Simulation summary

tetragonal Ag2TeI4 (space group I4/m, #87) by r²SCAN -> total (electronic + ionic) dielectric constant 11